Simulation summary

* (11-20) Al₃NiPt surface (P3m1), slab thickness = 6.2 Å: DFT-LDA electronic density of states near the Fermi level (within about 0.2 eV) 0.390 states/eV per atom